formula  case  theory  remark  XPS chemical shift of Hf 4f7/2 from the substrate component [eV]
amorphous HfO2 with a surface fluorine density of 6.7 nm⁻²  surface Hf atom (bonded to 5 O and F, and to Cl of the adsorbate; 3.3 Å below the adsorbate-free surface's top heavy atom) beside intact adsorbed BCl3, adsorbed at an areal density of 0.84/nm²  HSE06 ΔSCF on r2SCAN+rVV10 geometries  its lab check passed, but had no case like this; one small patch, and a learned potential made the glass; the surface is metastable, as it has a lower form; less sure for a transition metal in a compound  0.87